Computed values

Crystal, System, Method, Remark, Result
adsorbate-free Rh(111) surface, "ordered monolayer of the carboxylic acid C7H5F9O2 (R-COOH → RCOO* + ½ H2, R = 1H,1H,2H,2H-perfluorohexyl), 2.68 × 10¹⁴ molecules/cm², 1 per cell", r2SCAN+rVV10 on rev-vdW-DF2 geometries, not checked against measurements, energy change per molecule on reaction of the gas with the uncoated surface (negative if energy is released) -1.52 eV; work function of the surface without the monolayer 5.24 eV
clean rutile GeO₂ (110) surface, "ordered monolayer of the phosphonic acid C6H7O3P (R-PO(OH)2 → RPO3H* + H*, R = phenyl, H* on a surface anion), 4.2 × 10¹⁴ molecules/cm², 3 per cell", rev-vdW-DF2, "not checked against measurements; sensitive to the slab's thickness; not every molecule is bonded to the surface; protons moved, so the layer isn't quite the equation's product", energy change per molecule on reaction of the gas with the uncoated surface (negative if energy is released) -2.63 eV; area-normalized reaction energy with respect to the uncoated substrate and the vapor (negative values favorable) -11.1 eV/nm²
bare Ru(0001), "ordered monolayer of the phosphonic acid C18H39O3P (R-PO(OH)2 → RPO3H* + ½ H2, R = octadecyl), 3.17 molecules per nm², 1 per cell", BEEF-vdW on rev-vdW-DF2 geometries, not checked against measurements, energy change per molecule on reaction of the gas with the uncoated surface (negative if energy is released) -2.40 eV; work function of the surface without the monolayer 5.23 eV
clean rutile SnO₂ (110) surface, "ordered monolayer of the carboxylic acid C12H24O2 (R-COOH → RCOO* + H*, R = undecyl, H* on a surface anion), 2.33 × 10¹⁴ molecules/cm², 1 per cell", rev-vdW-DF2, not checked against measurements; sensitive to the slab's thickness, energy change per molecule on reaction of the gas with the uncoated surface (negative if energy is released) -3.29 eV; area-normalized reaction energy with respect to the uncoated substrate and the vapor (negative values favorable) -7.7 eV/nm²
adsorbate-free Al(111) surface, "ordered monolayer of the phosphonic acid C11H25O3P (R-PO(OH)2 → RPO3H* + ½ H2, R = undecyl), 4.15 × 10¹⁴ molecules/cm², 2 per cell", optB88-vdW on rev-vdW-DF2 geometries, not checked against measurements; a thicker slab binds a little more weakly, energy change per molecule on reaction of the gas with the uncoated surface (negative if energy is released) -3.89 eV
adsorbate-free Ir(111) surface, "ordered monolayer of the thiol C11H24S (R-SH → RS* + ½ H2, R = undecyl), 3.93 × 10¹⁴ molecules/cm², 1 per cell", optB88-vdW on rev-vdW-DF2 geometries, not checked against measurements; a thicker slab probably binds a little more strongly, energy change per molecule on reaction of the gas with the uncoated surface (negative if energy is released) -2.96 eV
β-Si₃N₄(0001) substrate with 6.0 OH sites/nm² and 6.0 NH sites/nm², "ordered monolayer of the silanetriol C12H25F3O3Si (O-H* + R-Si(OH)3 → O-Si(OH)2R* + H2O, R = 12,12,12-trifluorododecyl), 2 × 10¹⁴ molecules/cm², 1 per cell", BEEF-vdW on rev-vdW-DF2 geometries, "not checked against measurements; the silanes aren't cross-linked; the uncoated surface has a lower, rebuilt form", energy change per molecule on reaction of the gas with the uncoated surface (negative if energy is released) -1.37 eV
clean β-Mo₂N(001), "ordered monolayer of the amine C6H7N (R-NH2 → RNH2*, R = phenyl), 3.69 × 10¹⁴ molecules/cm², 2 per cell", r2SCAN+rVV10 on rev-vdW-DF2 geometries, "not checked against measurements; r2SCAN+rVV10's magnetism here may be an artefact; the uncoated surface has a lower, rebuilt form; a ring has leant over, and binds through its carbons", energy change per molecule on reaction of the gas with the uncoated surface (negative if energy is released) -1.84 eV
bare Ti(0001), "ordered monolayer of the carboxylic acid C11H5F17O2 (R-COOH → RCOO* + ½ H2, R = 1H,1H,2H,2H-perfluorodecyl), 2.69 molecules per nm², 1 per cell", optB88-vdW on rev-vdW-DF2 geometries, "not checked against measurements; r2SCAN+rVV10's magnetism here may be an artefact; a carboxylate has bent over, and binds through its carbon too; without spin, though the layer may be magnetic", energy change per molecule on reaction of the gas with the uncoated surface (negative if energy is released) -6.25 eV
adsorbate-free Co(0001) surface, "ordered monolayer of the carboxylic acid C12H22O2 (R-COOH → RCOO* + ½ H2, R = undec-10-enyl), 5.44 × 10¹⁴ molecules/cm², 2 per cell", rev-vdW-DF2, not checked against measurements, energy change per molecule on reaction of the gas with the uncoated surface (negative if energy is released) -1.80 eV; area-normalized reaction energy with respect to the uncoated substrate and the vapor (negative values favorable) -9.8 eV/nm²; work function of the surface without the monolayer 5.23 eV
clean GaN(101̄0) surface, "ordered monolayer of the phosphonic acid C8H19O3P (R-PO(OH)2 → RPO3H* + H*, R = octyl, H* on a surface anion), 3.04 × 10¹⁴ molecules/cm², 1 per cell", BEEF-vdW on rev-vdW-DF2 geometries, "not checked against measurements; protons moved, so the layer isn't quite the equation's product", energy change per molecule on reaction of the gas with the uncoated surface (negative if energy is released) -5.28 eV
bare Ni(111), "ordered monolayer of the thiol C8H18S (R-SH → RS* + ½ H2, R = octyl), 4.81 molecules per nm², 1 per cell", optB88-vdW on rev-vdW-DF2 geometries, not checked against measurements, energy change per molecule on reaction of the gas with the uncoated surface (negative if energy is released) -2.46 eV
clean hexagonal La₂O₃(0001) slab, "ordered monolayer of the carboxylic acid C5H10O2 (R-COOH → RCOO* + H*, R = butyl, H* on a surface anion), 3.74 × 10¹⁴ molecules/cm², 2 per cell", rev-vdW-DF2, not checked against measurements; includes a rearrangement of the surface, energy change per molecule on reaction of the gas with the uncoated surface (negative if energy is released) -2.15 eV; area-normalized reaction energy with respect to the uncoated substrate and the vapor (negative values favorable) -8.0 eV/nm²
(1̄11) face of bare monoclinic ZrO₂, "ordered monolayer of the carboxylic acid C7HF5O2 (R-COOH → RCOO* + H*, R = pentafluorophenyl, H* on a surface anion), 2.25 × 10¹⁴ molecules/cm², 1 per cell", optB88-vdW on rev-vdW-DF2 geometries, not checked against measurements, energy change per molecule on reaction of the gas with the uncoated surface (negative if energy is released) -2.95 eV
clean TiN(100) surface, "ordered monolayer of C6H6O (R-OH → RO* + ½ H2, R = phenyl), 3.74 × 10¹⁴ molecules/cm², 1 per cell", optB88-vdW on rev-vdW-DF2 geometries, not checked against measurements, energy change per molecule on reaction of the gas with the uncoated surface (negative if energy is released) -1.89 eV
pristine (0001) face of the α polymorph of Al₂O₃, "ordered monolayer of the thiol C7H8S (R-SH → RS* + H*, R = benzyl, H* on a surface anion), 2.56 × 10¹⁴ molecules/cm², 1 per cell", r2SCAN+rVV10 on rev-vdW-DF2 geometries, not checked against measurements, energy change per molecule on reaction of the gas with the uncoated surface (negative if energy is released) -2.45 eV
"bare tetragonal SrTiO3(001), TiO2-ended", "ordered monolayer of the carboxylic acid C5H10O2 (R-COOH → RCOO* + H*, R = butyl, H* on a surface anion), 3.3 × 10¹⁴ molecules/cm², 1 per cell", BEEF-vdW on rev-vdW-DF2 geometries, not checked against measurements, energy change per molecule on reaction of the gas with the uncoated surface (negative if energy is released) -2.13 eV
"4H-SiC(0001), with one OH on each top Si atom", "ordered monolayer of the aminosilane C14H16F17NSi (O-H* + R-SiMe2(NMe2) → O-SiMe2R* + HNMe2, R = 1H,1H,2H,2H-perfluorodecyl), 3.05 molecules per nm², 1 per cell", r2SCAN+rVV10 on rev-vdW-DF2 geometries, not checked against measurements; on the hexagonally stacked one of this polytype's two terraces; the reference surface relaxed to a lower form, energy change per molecule on reaction of the gas with the uncoated surface (negative if energy is released) -0.99 eV
clean wurtzite ZnO(101̄0), "ordered monolayer of the sulfonic acid C8H18O3S (R-SO3H → RSO3* + H*, R = octyl, H* on a surface anion), 2.39 × 10¹⁴ molecules/cm², 2 per cell", optB88-vdW on rev-vdW-DF2 geometries, not checked against measurements, energy change per molecule on reaction of the gas with the uncoated surface (negative if energy is released) -3.61 eV
clean NiAl(110) surface, "ordered monolayer of the phosphonic acid C10H6F17O3P (R-PO(OH)2 → RPO3* + H2, R = 1H,1H,2H,2H-perfluorodecyl), 2.89 × 10¹⁴ molecules/cm², 1 per cell", optB88-vdW on rev-vdW-DF2 geometries, not checked against measurements, energy change per molecule on reaction of the gas with the uncoated surface (negative if energy is released) -3.55 eV
adsorbate-free Cu(100) surface, "ordered monolayer of the sulfonic acid C10H5F17O3S (R-SO3H → RSO3* + ½ H2, R = 1H,1H,2H,2H-perfluorodecyl), 2.63 × 10¹⁴ molecules/cm², 1 per cell", rev-vdW-DF2, not checked against measurements, energy change per molecule on reaction of the gas with the uncoated surface (negative if energy is released) -2.02 eV; area-normalized reaction energy with respect to the uncoated substrate and the vapor (negative values favorable) -5.3 eV/nm²; work function of the surface without the monolayer 4.81 eV
adsorbate-free Pd(111) surface, "ordered monolayer of the phosphonic acid C4H11O3P (R-PO(OH)2 → RPO3H* + ½ H2, R = butyl), 4.36 × 10¹⁴ molecules/cm², 2 per cell", rev-vdW-DF2, not checked against measurements; r2SCAN+rVV10's magnetism here may be an artefact, energy change per molecule on reaction of the gas with the uncoated surface (negative if energy is released) -1.21 eV; area-normalized reaction energy with respect to the uncoated substrate and the vapor (negative values favorable) -5.3 eV/nm²; work function of the surface without the monolayer 5.56 eV
"Si(111), with one OH on each top Si atom", "ordered monolayer of the silanetriol C10H7F17O3Si (O-H* + R-Si(OH)3 → O-Si(OH)2R* + H2O, R = 1H,1H,2H,2H-perfluorodecyl), 3.13 × 10¹⁴ molecules/cm², 2 per cell", r2SCAN+rVV10 on rev-vdW-DF2 geometries, not checked against measurements; the silanes aren't cross-linked, energy change per molecule on reaction of the gas with the uncoated surface (negative if energy is released) -1.81 eV
adsorbate-free Ta(110) surface, "ordered monolayer of the thiol C11H24OS (R-SH → RS* + ½ H2, R = 11-hydroxyundecyl), 3.72 × 10¹⁴ molecules/cm², 2 per cell", optB88-vdW on rev-vdW-DF2 geometries, not checked against measurements, energy change per molecule on reaction of the gas with the uncoated surface (negative if energy is released) -4.02 eV